## 4H-SiC (P63mc), Ti migration by the interstitial mechanism, path: the lowest for long-range travel within one plane, charge +2
PBEsol results
remark: the supercell may bias an open shell's anisotropy; not checked against measurements
rate of change of the diffusion barrier with equibiaxial tensile strain in the (001) plane: 115 meV/%
minimum strain derivative of the migration barrier over orientations, uniaxial stress along [100] (tensile strain positive): 9 meV/%
max. dE_m/dε over orientations (uniaxial stress ∥ [100], tensile ε > 0): 93 meV/%